Computed values

- tetragonal Y2Co3P4 (P-4m2): r²SCAN Vzz(Y) 2.35 ×10²¹ V/m², yttrium electric field gradient (EFG) asymmetry parameter 0.58
- monoclinic Pd8AuGa2 (C2/m): r²SCAN electron occupation of the 4p subshell per gallium atom 2.0, occupied Ga 4p band center relative to the Fermi level -3.98 eV
- tetragonal Sc2Pt3CuSi4 (P-4m2): r²SCAN average Bader volume of Sc 11.3 Å3, average Bader volume of Pt 25.2 Å3, average Bader volume of Cu 12.7 Å3, average Bader volume of Si 12.0 Å3
- monoclinic Rb2KCeBr6 (P21/c): HSE calculated smallest direct gap 4.85 eV